Calculated properties

Calculations on an H atom (neighbours Zn at 1.75 Å (which has 3 O), Zn at 1.76 Å (3 O), In at 2.33 Å (6 O); nearest O at 2.69 and 2.70 Å) at an O vacancy holding one H (charge 0; as H on metal; the missing O was bonded to 1 In and 3 Zn; nearest metals Zn at 1.8 Å, Zn at 1.9 Å, In at 2.1 Å, Zn at 2.3 Å and Zn at 3.4 Å) in amorphous InGaZnO4 of low density (4.75 g/cm³) with LAK on r²SCAN geometries (remark: not checked against measurements; a learned potential made the glass; this form is never the stable one in HSE06) yield a ¹H isotropic hyperfine coupling constant of 9.7 MHz, a principal hyperfine parameter A$_{ii}$ of ¹H (smallest in magnitude) of 8.7 MHz, a principal value of A(¹H) with the second-largest magnitude of 9.1 MHz and a principal ¹H hyperfine coupling constant of greatest magnitude of 11.3 MHz.